Computed values

Calculations on a two-atom system of uncharged F and Pb in free space (lowest electronic state found, relative to the separate atoms) with scalar-relativistic r²SCAN (remark: not checked against measurements) yield an energy relative to the separated atoms at R = 0.6 Å of 644.9 eV, an energy relative to the separated atoms at R = 0.7 Å of 376.8 eV and an energy relative to the separated atoms at R = 0.8 Å of 228.8 eV.
Calculations on a two-atom system of uncharged N and Mn in free space (lowest electronic state found, relative to the separate atoms) with scalar-relativistic LDA (remark: not checked against measurements) yield an energy relative to the separated atoms at R = 0.4 Å of 727.3 eV, an energy relative to the separated atoms at R = 0.45 Å of 527.0 eV, an energy relative to the separated atoms at R = 0.5 Å of 380.5 eV, an energy relative to the separated atoms at R = 0.6 Å of 196.4 eV, an energy relative to the separated atoms at R = 0.7 Å of 101.5 eV and an energy relative to the separated atoms at R = 0.8 Å of 52.87 eV.
With scalar-relativistic MP2, we obtain for a two-atom system of uncharged Ne and Y in free space (lowest electronic state found, relative to the separate atoms) (remark: not checked against measurements) an energy relative to the separated atoms at R = 0.3 Å of 3079.3 eV, an energy relative to the separated atoms at R = 0.35 Å of 2097.8 eV, an energy relative to the separated atoms at R = 0.4 Å of 1485.8 eV, an energy relative to the separated atoms at R = 0.45 Å of 1089.3 eV, an energy relative to the separated atoms at R = 0.5 Å of 818.9 eV and an energy relative to the separated atoms at R = 0.6 Å of 472.4 eV.
Calculations on a two-atom system of uncharged H and N in free space (lowest electronic state found, relative to the separate atoms) with scalar-relativistic PBE0 (remark: not checked against measurements) yield an energy relative to the separated atoms at R = 0.6 Å of 7.457 eV, an energy relative to the separated atoms at R = 0.7 Å of 1.248 eV, an energy relative to the separated atoms at R = 0.8 Å of -1.819 eV and an energy relative to the separated atoms at R = 0.9 Å of -3.199 eV.
With scalar-relativistic r²SCAN, we obtain for a two-atom system of uncharged Ne and Al in free space (lowest electronic state found, relative to the separate atoms) (remark: not checked against measurements; the basis may hold a barely bound electron too tightly) an energy relative to the separated atoms at R = 0.125 Å of 6872.8 eV.
With scalar-relativistic MP2, we obtain for a two-atom system of uncharged S and Cd in free space (lowest electronic state found, relative to the separate atoms) (remark: not checked against measurements) an energy relative to the separated atoms at R = 1.2 Å of 45.30 eV, an energy relative to the separated atoms at R = 1.3 Å of 29.20 eV, an energy relative to the separated atoms at R = 1.4 Å of 18.51 eV, an energy relative to the separated atoms at R = 1.5 Å of 11.34 eV, an energy relative to the separated atoms at R = 1.6 Å of 6.546 eV and an energy relative to the separated atoms at R = 1.8 Å of 1.355 eV.
With scalar-relativistic MP2, we obtain for a two-atom system of uncharged V and Sb in free space (lowest electronic state found, relative to the separate atoms) (remark: not checked against measurements) an energy relative to the separated atoms at R = 0.6 Å of 1062.3 eV, an energy relative to the separated atoms at R = 0.7 Å of 613.3 eV, an energy relative to the separated atoms at R = 0.8 Å of 379.3 eV, an energy relative to the separated atoms at R = 0.9 Å of 247.3 eV, an energy relative to the separated atoms at R = 1 Å of 165.1 eV and an energy relative to the separated atoms at R = 1.1 Å of 109.9 eV.
Calculations on a two-atom system of uncharged Mo and Hg in free space (lowest electronic state found, relative to the separate atoms) with scalar-relativistic Hartree-Fock (remark: not checked against measurements) yield an energy relative to the separated atoms at R = 1.5 Å of 39.28 eV, an energy relative to the separated atoms at R = 1.6 Å of 27.80 eV, an energy relative to the separated atoms at R = 1.8 Å of 13.88 eV, an energy relative to the separated atoms at R = 2 Å of 6.820 eV, an energy relative to the separated atoms at R = 2.2 Å of 3.318 eV and an energy relative to the separated atoms at R = 2.4 Å of 1.594 eV.